vapor-phase conversion of RuCl₂(CO)₂ into RuH(CH₃O)Cl₂(CO)₂ via CH₃OH oxidative addition
functional: ωB97X-D3(BJ)
Hirshfeld partial charge on the Ru atom of the first reactant: 0.47 e
O–H interatomic distance for the bond undergoing reaction in the second reactant: 0.96 angstrom
Mayer bond index for the O-H bond that reacts in the second reactant: 0.98
oxygen partial charge in reactant 2 (Hirshfeld scheme): -0.26 e